{"formula": "hexagonal SnCu2Li", "sg": "P6_3/mmc, No. 194", "xc": "r²SCAN, for the best-conducting or the mean polarisation", "remark": "above a zero of ε1 at 1.91 eV that is too damped to count", "energy of the lowest plasmon for the best-conducting or the mean polarisation [eV]": 13.86}
{"formula": "hexagonal GaSrC3", "sg": "P6/mmm, No. 191", "xc": "r²SCAN, for the best-conducting or the mean polarisation", "energy of the lowest plasmon for the best-conducting or the mean polarisation [eV]": 8.39}
{"formula": "hexagonal PtCa3", "sg": "P6_322, No. 182", "xc": "r²SCAN, for the best-conducting or the mean polarisation", "remark": "above a zero of ε1 at 3.35 eV that is too damped to count", "energy of the lowest plasmon for the best-conducting or the mean polarisation [eV]": 10.17}
{"formula": "MgPdZn", "sg": "P4/nmm", "case": "wavelength: 800, thickness: 10", "xc": "PBEsol, for the best-conducting or the mean polarisation", "remark": "above a zero of ε1 at 7.27 eV that is too damped to count", "energy of the lowest plasmon for the best-conducting or the mean polarisation [eV]": 10.73}
{"formula": "orthorhombic GaZnTh", "sg": "Immm, No. 71", "xc": "r²SCAN+rVV10, for the best-conducting or the mean polarisation", "energy of the lowest plasmon for the best-conducting or the mean polarisation [eV]": 14.02}
{"formula": "Tl2PbZr2S4", "sg": "P-3m1", "xc": "r²SCAN+rVV10, for the best-conducting or the mean polarisation", "remark": "above a zero of ε1 at 2.18 eV that is too damped to count", "energy of the lowest plasmon for the best-conducting or the mean polarisation [eV]": 17.24}
{"formula": "S phase (Al2CuMg)", "case": "wavelength: 532, thickness: 10", "xc": "PBEsol, for the best-conducting or the mean polarisation", "energy of the lowest plasmon for the best-conducting or the mean polarisation [eV]": 14.42}
{"formula": "Mg3V2Al18", "sg": "Fd-3m", "xc": "r²SCAN, for the best-conducting or the mean polarisation", "remark": "above a zero of ε1 at 0.50 eV that is too damped to count", "energy of the lowest plasmon for the best-conducting or the mean polarisation [eV]": 16.15}
{"formula": "tetragonal Sn2Ru2Sr", "sg": "I4/mmm, No. 139", "case": "wavelength: 633, thickness: 10", "xc": "PBEsol, for the best-conducting or the mean polarisation", "remark": "above a zero of ε1 at 0.27 eV that is too damped to count", "energy of the lowest plasmon for the best-conducting or the mean polarisation [eV]": 12.16}
{"formula": "Sn5Sb4Te3", "sg": "P-3m1", "xc": "r²SCAN+rVV10, for the best-conducting or the mean polarisation", "remark": "above a zero of ε1 at 5.57 eV that is too damped to count", "energy of the lowest plasmon for the best-conducting or the mean polarisation [eV]": 15.50}
{"formula": "tetragonal Al8CuPt3", "sg": "P4/mmm, No. 123", "xc": "r²SCAN, for the best-conducting or the mean polarisation", "energy of the lowest plasmon for the best-conducting or the mean polarisation [eV]": 17.51}
{"formula": "hexagonal ThB2", "sg": "P6/mmm, No. 191", "xc": "r²SCAN, for the best-conducting or the mean polarisation", "energy of the lowest plasmon for the best-conducting or the mean polarisation [eV]": 16.84}
{"formula": "cubic Cu3S2", "sg": "Pn-3m, No. 224", "xc": "r²SCAN, for the best-conducting or the mean polarisation", "energy of the lowest plasmon for the best-conducting or the mean polarisation [eV]": 1.74}
{"formula": "rhombohedral ScYSe2", "sg": "R-3m, No. 166", "xc": "r²SCAN, for the best-conducting or the mean polarisation", "energy of the lowest plasmon for the best-conducting or the mean polarisation [eV]": 2.69}
{"formula": "triclinic Sr2C7P", "sg": "P-1, No. 2", "case": "wavelength: 633, thickness: 10", "xc": "r²SCAN, for the best-conducting or the mean polarisation", "energy of the lowest plasmon for the best-conducting or the mean polarisation [eV]": 1.73}